Crystal; Space group; Case; Method; Remark; Result
(110) tetragonal ordered Sr₀.₅Ca₀.₅O surface; P4/mmm; thickness t = 17.4 Å; DFT-LDA; doubtful: it includes the strain energy of another functional's geometry; surface energy 0.8 J/m^2
Ti3W4; R-3m; -; DFT (PBEsol); -; B_0 221 GPa